Calculated properties

BiSbTe3 (space group P2/m), gadolinium replacing antimony, an ordered alloy / HSE06 / Gd–Te nearest-neighbour bond length for charge 0 3.11 Å / Gd off-site displacement, q = 0 0.10 Å